With transition-state theory on HSE06-D3(BJ)//r2SCAN+rVV10 with a ωB97M-V cluster correction, we obtain for the reaction O-H* + SiCl4 + NH3 → O-SiCl3* + NH3·HCl (first ligand exchange) on (101) face of α-cristobalite (SiO2) bearing 4.9 single silanols (≡Si–OH) per square nanometre (1.63 nm² cell) (remark: r2SCAN+rVV10 missed its lab check on barriers) a common logarithm of the rate coefficient in s⁻¹ for reaction from the adsorbed state at T = 100 °C of 6.6, a common logarithm of the rate coefficient in s⁻¹ for reaction from the adsorbed state at T = 200 °C of 7.5, a common logarithm of the rate coefficient in s⁻¹ for reaction from the adsorbed state at T = 300 °C of 8.1 and a common logarithm of the rate coefficient in s⁻¹ for reaction from the adsorbed state at T = 400 °C of 8.5.

Calculations on a C atom (in C6H16NSi; bonded to 3 H and C; one of 4 alike) of reacted SiH3(NiPr2) (split into C6H16NSi (on Si) and H (on Si)) on bare Si(100), with buckled dimers (p(2×2)) (coverage 0.85 per nm²) with r2SCAN ΔSCF on r2SCAN+rVV10 geometries (remark: not checked against measurements; other products may be lower) yield a C 1s binding energy shift relative to C bonded to 3 H and C in gas-phase SiH3(NiPr2) of 0.22 eV.

With r2SCAN molecular dynamics, we obtain for the recoil ejection of Cl from the surface of Cl-Ge(100)(2×1) with one Ge-Cl bond on each dimer atom (kick 25° from the outward normal at a random open azimuth to the Cl atom, which has 1 Cl-Ge bond to the surface and is outermost, 1.28 nm² cell at 0 K, one trajectory after a recoil of 4.607 eV) a maximum restoring force F_max on Cl of 2.45 eV/Å, a height of the Cl atom above its initial position when the force peaks of 0.61 angstrom, an off-normal flight angle at the point of Cl escape of 54 deg, a kinetic energy of the outgoing chlorine atom transverse to the surface normal as it comes free of 0.59 eV, a lattice kinetic energy as the departing Cl atom clears the slab of 0.22 eV and a maximum atomic displacement in the slab as the Cl atom clears the surface of 0.50 angstrom.

Calculations on [Ag(CH2N5)2]- (solvent: water) (linear, singlet, ligand bound by 2 ring N; ligand, in any protonation state: 5-aminotetrazolate) with B3LYP-D4/C-PCM with 12 explicit outer waters yield a mean length of the bonds between Ag and the ligand's endocyclic N of 2.093 angstrom, a number of solute–outer water hydrogen bonds with the solute as donor of 2 and a total number of HBs accepted from the outer solvating waters of 8.

With r2SCAN with HSE06 band edges, we obtain for iridium substituting for titanium (Ir(Ti)) in tetragonal BTO (space group P4mm) (remark: the perfect host is probably unstable at 0 K; spin-orbit coupling matters here, and is left out; less sure for a partly filled d or f shell; a charge may not be stable; the host's gap is unsure) a double donor level (+1/+2) above Ev of 1.52 eV, a double donor level (+1/+2) below Ec of 1.78 eV, a donor level (0/+1) above Ev of 1.71 eV, a donor level (0/+1) below Ec of 1.60 eV, an acceptor level (-1/0) above Ev of 1.77 eV and an acceptor level (-1/0) below Ec of 1.54 eV.

With RPBE//rev-vdW-DF2, we obtain for atomic O adsorbed on Si-terminated Mo3Si(110) precovered with 17.7 O per nm² (1.35 nm² cell) (remark: the same calculation in rev-vdW-DF2 missed its lab check on clean surfaces; the surface itself rearranges; the layer rearranges into a lower form than its reference; the layer has a lower arrangement that the search missed; may include a further rebuilding of the surface) a formation energy relative to H2O(g) and H2(g) of -0.14 eV and an adsorption energy difference from the bare surface (positive if weaker) of 0.12 eV.

Calculations on the aqueous cleavage of the Ti-O bond of Ti(OH)3-OTi(OH)3 (a cluster model of TiO2) by oxalic acid (3 further explicit waters, etchant at 1 mol/L, a path on which the metal first binds the new group) with PBE0-D3(BJ)/SMD//B3LYP-D4 (remark: this method missed its lab check; no saddle was found, so a constrained structure stands in for it; includes the metal's uptake of water; the metal may hold too few waters; forms with a further bridge, which can be much lower, were left out) yield a Gibbs free energy change ΔG on going from the separated reactants to the second TS (Ti–O bond formation) at 25 °C of 5.3 kJ mol⁻¹.

With LAK with a full core hole on r2SCAN geometries, we obtain for an O atom (neighbours Ga at 1.93 Å (which has 4 O), In at 2.08 Å (5 O), In at 2.23 Å (6 O); 1.95 Å from the defect) at an O vacancy (charge +2; the missing O was bonded to 3 In and 1 Zn; nearest metals In at 2.1 Å, In at 2.4 Å, In at 2.7 Å, Zn at 2.8 Å and Zn at 3.4 Å) in a-InGaZnO (In:Ga:Zn = 2:1:3) (1 eV broadening, energy scale calibrated to ZnO's measured peak) (remark: not checked against measurements; a learned potential made the glass; includes a lasting rearrangement of the glass) a maximum cross-section σ_max of the 1st of 4 O K-edge absorption peaks of 1.09 Mb, a peak absorption cross section at the oxygen K edge (2nd peak out of 4) of 0.76 Mb, an absolute height of the 3rd of 4 oxygen K-edge absorption peaks of 0.46 Mb and a peak absorption cross section σ_peak at the oxygen K edge (4th peak out of 4) of 0.54 Mb.

Calculations on the Ir(110)/P21/c-Hf0.5Zr0.5O2(001)/Ir(110) heterostructure in short circuit (8 cation planes thick, ordered alloy, clamped to the polar phase's lattice, twofold axis a along the polar phase's long axis, fcc Ir strained to fit the film, abrupt single-domain model) with r2SCAN+rVV10 (remark: not checked against measurements) yield a principal strain ε_min of the electrode constrained to the film lattice (negative if compressive) of -3.6 % and a higher principal misfit strain in the electrode fitted to the film (+ tensile, − compressive) of -1.8 %.

Calculations on interstitial molybdenum (Mo(i)) in 4H-silicon carbide (space group P63mc) (4H polytype, charge +3, spin 3/2, about C3v symmetry, nucleus: Mo with 6 C at 2.11 to 2.32 Å and 6 Si at 2.27 to 2.56 Å, part of the defect and with the most spin) with HSE06 hybrid DFT (remark: not checked against measurements; the ground state is unsure) yield a ⁹⁵Mo quadrupolar coupling constant CQ of -1.04 MHz and an EFG asymmetry (Vxx − Vyy)/Vzz of 0.00.

With r2SCAN+rVV10, we obtain for the band of the skeletal bend at CH bonded to two C and Co (mixed with the antisymmetric Co-C stretch of CH bonded to two C and Co; the lower in wavenumber of 2 such; 2 modes per cell) at the reacting site after the step CoCp(CO)2 → Co(C5H5)(CO)* + CO* on pristine Ir(111) (1.0 nm² cell) (remark: not checked against measurements; the product may have lower forms) an IR band intensity per simulation cell (electric field along the surface normal) of 1.4 km/mol.

Calculations on the gallium-vacancy pair (Ga(Ge)–V(O)) in rutile germania (space group P42/mnm) (in its lowest form at each charge) with DD-r2SCAN (remark: not checked against measurements) yield a defect relaxation volume in charge state -1 at EF = E_VBM of 3.4 Å3, a relaxation volume at charge -1, Fermi level at the bottom of the conduction band of -5.0 Å3, a dE_f/dε_∥ ((001) biaxial strain, tension positive, charge state -1, EF = E_VBM) of -150 meV/% and a ∂E_form/∂ε for [100] uniaxial loading with free lateral relaxation, tensile strain positive, charge -1, Fermi energy at the VBM of -39 meV/%.

With r2SCAN+rVV10, we obtain for the etch step (*GeH)(*Si)2Si(OH) + HCl(g) → (*GeH)(*Si)2SiCl + H2O(g) (HCl replacing OH) on slab of Si0.5Ge0.5(100) with OH and H bonded to the Si and Ge atoms of each dimer, respectively, on alternating sides of the row (at the Si that starts bonded to O at 1.66, Si at 2.35, Si at 2.36 and Ge at 2.47 Å, whose 1.66 Å bond breaks, 1.22 nm² cell) (remark: not checked against measurements; one random arrangement of the alloy) a binding energy of the reactant to the surface (negative if bound) of -0.47 eV, an energy of reaction for infinitely separated reactants and products of -0.23 eV, a reaction energy from separated reactants to adsorbed products of -0.65 eV and an E_des of the gaseous product of 0.42 eV.

Calculations on C on O's site next to Sr on Hf's site in monoclinic HfO2 (space group P21/c) (charge -1, spin 1/2, on the O site with 3 Hf at a mean 2.08 Å, about C1 symmetry, nucleus: Hf with 6 O at 2.02 to 2.29 Å and 1 C at 2.25 Å, 2.25 Å from the atom with the most spin) with HSE06 hybrid DFT (remark: the isotropic part lacks core polarization) yield a smallest-magnitude principal value of the ¹⁷⁷Hf hyperfine tensor of -21.1 MHz, a ¹⁷⁷Hf principal hyperfine coupling constant (middle by magnitude) of -23.6 MHz and a ¹⁷⁷Hf A-tensor eigenvalue of largest magnitude of -25.0 MHz.

With r2SCAN with half a core hole, we obtain for an O atom (of a hydroxyl; neighbours Ga at 1.89 Å (which has 4 O), Zn at 2.01 Å (4 O), Zn at 2.25 Å (4 O); H at 1.011 Å; 1.01 Å from the defect) at interstitial H (charge +1; as a hydroxyl; nearest metals Ga at 2.3 Å, Zn at 2.4 Å, Zn at 2.5 Å, Ga at 2.7 Å and Ga at 2.8 Å) in a-Ga-Zn-O (cation ratio Ga:Zn = 1:1) (remark: such values missed their lab check; a learned potential made the glass) a ΔE_onset (O K-edge XAS, relative to the same atom without the defect) of 1.75 eV and a defect-induced shift of the same atom's O K-edge absorption centroid of 1.44 eV.

With LDA + Kubo-Greenwood on PBEsol geometries, we obtain for randomly placed interstitial O atoms in Co2Si (space group Pnma) (12.0 per 100 lattice sites, begun with parallel moments, atoms at rest, averaged over directions, two spin channels in parallel) (remark: not checked against measurements; may be somewhat high, as the method gives the perfect crystal a resistivity too; spin mixing could raise it; the host has few or slow carriers, so it may be off severalfold; any ferromagnetism of this host is weak, and may not be real) a residual resistivity ρ0 of 175 uOhm cm and a concentration-normalised residual resistivity of the defects of 15 μΩ cm per % of sites.

With harmonic transition-state theory on r2SCAN+rVV10//rev-vdW-DF2, we obtain for N2H4* → NH2NH* + H* on Cp-precovered Rh(111) (1.9 Cp/nm²) (1.57 nm² cell) (remark: the same calculation in rev-vdW-DF2 missed its lab check on clean surfaces' barriers; the slab's lower magnetic state isn't used) a log10 k_fwd (s⁻¹) at 200 °C of 5.5, a log10 k_fwd (s⁻¹) at 300 °C of 6.6, a log10 k_fwd (s⁻¹) at 400 °C of 7.4 and a 300 °C reverse rate constant per site at unit coverages, log10(k/s⁻¹) of 2.1.

Calculations on the Ir(Me-amd)(CO)2 + CH3CH2I → Ir(Me-amd)(C2H5)I(CO)2 oxidative addition in the gas phase (Me-amd: N,N'-dimethylacetamidinate) with ωB97M-V//ωB97X-D3(BJ) yield an Eckart tunneling correction factor for the highest transition state at 100 °C of 1.2, an Eckart tunneling correction factor for the highest transition state at 200 °C of 1.1, an Eckart tunneling correction factor for the highest transition state at 300 °C of 1.1 and an Eckart tunneling correction factor for the highest transition state at 400 °C of 1.

Calculations on the reaction CN* → C* + N* on Al/Cu-terminated θ-CuAl2(101) with harmonic transition-state theory on r2SCAN+rVV10//rev-vdW-DF2 (remark: the same calculation in rev-vdW-DF2 missed its lab check on barriers; the saddle has no imaginary mode on a rigid slab; the surface itself rearranges) yield a log10 k_fwd (s⁻¹) at 200 °C of -5.7, a log10 k_fwd (s⁻¹) at 300 °C of -2.5 and a log10 k_fwd (s⁻¹) at 400 °C of -0.3.

With HISS, we obtain for interstitial O near the interface of SiO2 on the polar faces of 4H-SiC (0.6 Å into the amorphous SiO2 from interface 2, the C face, (000-1), of 4H-SiC against SiO2, bonded to 1 C + 2 Si at charge +2, bonded to 2 Si at charge -2) (remark: one site in one model; a metastable level in HSE06; its depth differs with its charge; the same calculation in HSE06 missed its lab check) an E(+2/+1) − EV in terms of the 4H-SiC valence band edge of 0.86 eV.

Calculations on diffusion of the pair of substitutional Ni and a vacancy on Si sites along the (114)[1-10] symmetric tilt grain boundary in C11b WSi2 with RPBE (remark: not checked against measurements) yield an activation energy for migration along [1-10] of 1.74 eV, an activation energy for migration along [22-1] of 3.99 eV and a minimum migration barrier over directions, relative to the bulk value of 1.26 eV.

Calculations on Cl trapped at a vacancy of Zr in ZrB2 (space group P6/mmm) (Cl next to 4 B and 2 Zr) with PBEsol on rescaled r2SCAN geometries (remark: not checked against measurements) yield an interstitial Cl–vacancy binding energy without zero-point correction (positive = attractive) of 7.56 eV and a trapping energy of interstitial chlorine at the vacancy (positive if trapping is favourable, including r2SCAN zero-point energy) of 7.60 eV.

With RPBE ΔSCF on r2SCAN+rVV10 geometries, we obtain for a C atom (bonded to H and 2 C; one of 3 alike) of intact adsorbed (benzene)(1,3-cyclohexadiene)ruthenium on bare TiN(100) (coverage 0.86 per nm²) (remark: not checked against measurements; partly dissociated, with a bond stretched by over 18%) a core-level C 1s binding-energy shift (relative to C bonded to H, 2 C and Ru in gaseous Ru(C6H6)(chd), a mean over 6 such atoms, after adding the adsorbate-free surface's work function) of -3.37 eV.

Calculations on a C atom (in a molecule with no bond to the surface; bonded to 2 H and 2 C; one of 2 alike) of intact adsorbed butanal on surface-hydroxylated (0001) α-Al2O3 (areal density of bridging OH = 15.3 nm⁻²) (coverage 0.73 per nm²) with HSE06 ΔSCF on r2SCAN+rVV10 geometries yield a C 1s binding energy (referenced to the vacuum level of the adsorbate-free surface, calibrated to one measured line) of 289.95 eV.

With LAK on r2SCAN geometries, we obtain for an O atom (bonded to 3 In and 1 Ga at 1.85 to 2.39 Å) in amorphous In-Ga oxide (In:Ga = 2:1) (defect-free, quenched sample 7) (remark: such values missed their lab check; a learned potential made the glass) an oxygen-17 quadrupolar coupling C_Q of 2.27 MHz.

Calculations on V_O with 2 N substituting for 2 adjacent O, near the amorphous Al2O3/amorphous InGaZnO4 interface (1.2 Å into the amorphous Al2O3 from interface 1) with TASK (remark: one site in one model; a metastable level in HSE06; the defect moves or rebonds away from this site; includes a wider rearrangement of the stack; an unsure charge correction; the same calculation in HSE06 missed its lab check) yield an E(+4/+3) − EV, with EV of amorphous InGaZnO4 of 1.14 eV.

With rev-vdW-DF2, we obtain for Ni(iPr-amd) adsorbed on Al-terminated NiAl(100) (iPr-amd: N,N'-diisopropylacetamidinate) (remark: this method missed its lab check) a formation energy referenced to solid Ni and gas-phase CH4, NH3 and H2 of 4.05 eV.

Calculations on the aqueous cleavage of the Si-Br bond of Si(SiH3)3-Br (a cluster model of silicon after a halogen's etch) by acid hydrolysis with H3O⁺ (2 further explicit waters, etchant at 1 mol/L, associative path) with r2SCAN-D4/SMD//B3LYP-D4 (remark: this method missed its lab check; the change with temperature is unreliable; rough, as its top isn't a saddle; probably too high, as the hydronium must stay beside the bond) yield a log10 k (Eyring, per bond, k in s⁻¹, 80 °C, 1 M etchant) of -1.2 and a log10 k (Eyring, per bond, k in s⁻¹, 160 °C, 1 M etchant) of -0.1.

With rev-vdW-DF2//r2SCAN+rVV10, we obtain for the etch step *Al + *NH + HF(g) + HF(g) → *Al-F + *NH-H + HF(g) (HF splitting its H-F bond over Al and NH, with a second HF as the proton's relay) on AlN(10-10), with one OH on each top Al and one H on each top N (0.93 nm² cell) (remark: not checked against measurements; a higher saddle may lie on the way; other bonds change too; the saddle covers only a later part of the step; the saddle covers only part of the step; the surface is metastable, as it has a lower form) a reverse activation barrier with respect to the adsorbed final state of 0.02 eV.

Calculations on an In atom (bonded to 6 O; 3.72 Å from the defect) at interstitial H (charge -1; as a hydroxyl; nearest metals In at 2.7 Å, Zn at 2.7 Å, Zn at 2.7 Å, Ga at 2.9 Å and Zn at 3.0 Å) in a-InGaZnO (In:Ga:Zn = 2:1:2) with r2SCAN meta-GGA (remark: such values missed their lab check, which had only other elements; a learned potential made the glass; metals trap two of the electrons, and in HSE06 such forms are almost never as stable as charge +1; includes a lasting rearrangement of the glass; the sign means little, as η is near 1) yield a quadrupole coupling constant C_Q of ¹¹⁵In of -276 MHz and an electric-field-gradient (EFG) asymmetry η of 0.95.

With DD-PBE0 on HSE06 geometries, we obtain for gold substituting for tin (Au(Sn)) in cassiterite (tin dioxide) (charge 0, spin 1/2, about C2h symmetry, nucleus: O with 1 Au at 2.02 Å and 2 Sn at 2.09 Å, 2.02 Å from the atom with the most spin, mean of 2 alike) a ¹⁷O Fermi contact term of -16.8 MHz, a uniaxial hyperfine constant b of the oxygen-17 nucleus (A∥ = a + 2b) of -4.01 MHz, an oxygen-17 quadrupole coupling constant (QCC) of 9.26 MHz and a Voronoi spin population of the atom of 0.020 electrons.

With r2SCAN meta-GGA, we obtain for rhodium substituting for yttrium (Rh(Y)) in YAl3N4 (space group Cm) (an ordered alloy) (remark: this charge state isn't settled) a Q_Bader(Rh), q = 0 of 0.72 e and a Q_Bader(Rh), q = -2 of 0.20 e.